| Crystal | Case | Method | Remark | Result |
|---|---|---|---|---|
| gaseous Sn(NEtMe)2⁺ | doublet, cation of: bis(ethylmethylamido)tin | ωB97X-D3(BJ) | - | zero-point energy 5.997 eV |
| gaseous SbCl3(OH2) | name: aquatrichloroantimony | ωB97X-D3(BJ) | - | zero-point energy 0.759 eV; lowest harmonic vibrational frequency 86 cm⁻¹; largest harmonic wavenumber 3909 cm⁻¹ |
| gaseous SiH2(OH) | name: dihydrido(hydroxo)silicon | ωB97X-D3(BJ) | - | zero-point energy 0.790 eV; lowest harmonic vibrational frequency 266 cm⁻¹; largest harmonic wavenumber 3924 cm⁻¹ |
| gaseous GaMe3(PH3)⁻ | doublet, anion of: trimethyl(phosphine)gallium | ωB97X-D3(BJ) | the ion is at best metastable | zero-point energy 3.483 eV |
| gaseous SiHFClBr⁺ | doublet, cation of: bromochlorofluorosilane | ωB97X-D3(BJ) | - | zero-point energy 0.395 eV; lowest harmonic vibrational frequency 139 cm⁻¹; largest harmonic wavenumber 2398 cm⁻¹ |
| gaseous GeCl3I⁺ | doublet, cation of: trichloroiodogermane | ωB97X-D3(BJ) | - | zero-point energy 0.138 eV; lowest harmonic vibrational frequency 43 cm⁻¹; largest harmonic wavenumber 527 cm⁻¹ |
| gaseous PO2H | name: hydridodioxophosphorus | ωB97X-D3(BJ) | - | zero-point energy 0.456 eV |
| gaseous SiF3I⁺ | doublet, cation of: trifluoroiodosilane | ωB97X-D3(BJ) | - | zero-point energy 0.279 eV; lowest harmonic vibrational frequency 86 cm⁻¹; largest harmonic wavenumber 1096 cm⁻¹ |
| gaseous HfOI2⁻ | doublet, anion of: diiodooxohafnium | ωB97X-D3(BJ) | - | zero-point energy 0.091 eV |
| gaseous GeMe2(OMe)2⁺ | doublet, cation of: dimethoxydimethylgermane | ωB97X-D3(BJ) | - | zero-point energy 4.238 eV |
| gaseous MoCl2(PMe3)⁺ | quartet, cation of: dichloro(trimethylphosphine)molybdenum | ωB97X-D3(BJ) | - | zero-point energy 3.218 eV |
| gaseous SbH2(SiMe3) | name: dihydrido(trimethylsilyl)antimony | ωB97X-D3(BJ) | - | zero-point energy 3.425 eV |